Computed values

HSE12s run on PtAl4Ga [P4/mmm] finished: frequency of the lowest Γ-point optical mode (negative values denote imaginary frequencies) = 112.8 cm^-1
PET-OMAD-S+D3(BJ) (machine-learned potential) run on In7As6Sb [R3m] finished: frequency of the lowest Γ-point optical mode (negative values denote imaginary frequencies) = 21.57 cm^-1, average lattice thermal conductivity at 300 K = 7.631 W m-1 K-1, 300 K lattice thermal conductivity (LTC) transverse to the c axis = 8.157 W m-1 K-1, κ_L along the c axis at 300 K = 6.578 W m-1 K-1, orientation-averaged phonon thermal conductivity at 300 K for isotopically pure material = 7.643 W m-1 K-1